Computed values

formula & space group & case & lab value & theory & remark & result \\
\hline
Al2O3 & Pnnm & - & - & PBE & doubtful & m_h* (harmonic average over directions) 2.370 mₑ \\
spinel CdY2S4 & Fd-3m, No. 227 & ε_biax = -3% in the (001) plane & - & GLLB-SC & - & m_h* (harmonic average over directions) 0.654 mₑ \\
LaScSi2O7 & C2 & at 8 GPa & - & PBE & - & m_h* (harmonic average over directions) 1.469 mₑ \\
SrI2 & Fm-3m & +3% biaxial strain in the (001) plane, other dimensions held & - & PBE+D3(BJ) & - & m_h* (harmonic average over directions) 0.614 mₑ; E_strain 13.42 meV atom⁻¹; mean in-plane stress (negative in compression) 1.631 GPa \\
rhombohedral Ta2Li16P8O & R-3, No. 148 & - & - & WC & - & m_h* (harmonic average over directions) 1.128 mₑ \\
Ag2InGaS4 & I-4 & +1.8% shear strain between [001] and [100] & - & PBE & - & m_h* (harmonic average over directions) 0.318 mₑ; E_strain 0.577 meV atom⁻¹; stress in shear 0.445 GPa \\
orthorhombic HfSnSi2O8 & Cmmm, No. 65 & - & - & PBE & - & m_h* (harmonic average over directions) 1.600 mₑ; Hill shear modulus 124.8 GPa; Hill-averaged Young's modulus 316.8 GPa \\
beta-InSe & P63/mmc & -1.5% biaxial strain in the (0001) plane & unstrained InSe (hexagonal): hole mass = 0.5 m_e (in the basal plane) & LDA & - & m_h* (harmonic average over directions) 0.152 mₑ; E_strain 3.449 meV atom⁻¹; mean in-plane stress (negative in compression) -1.343 GPa \\
trigonal ordered MoS1.5Se0.5 & P3m1, No. 156 & uniaxial strain ∥ [1-100]: +2.4% & - & PBE+D3(BJ) & - & m_h* (harmonic average over directions) 0.721 mₑ; E_strain 6.104 meV atom⁻¹; uniaxial normal stress (compression negative) 4.642 GPa \\
ZrGeSi2O8 & P3m1 & - & - & revTPSS & - & m_h* (harmonic average over directions) 2.032 mₑ \\
hexagonal MoWSe2Te2 & P-6m2, No. 187 & - & - & LDA & - & m_h* (harmonic average over directions) 0.589 mₑ \\
hexagonal InBNP & P-6m2, No. 187 & - & - & LDA & - & m_h* (harmonic average over directions) 0.350 mₑ; Hill shear modulus 27.78 GPa; Hill-averaged Young's modulus 74.02 GPa; elastic constant C11 340.1 GPa; elastic constant C12 192.6 GPa \\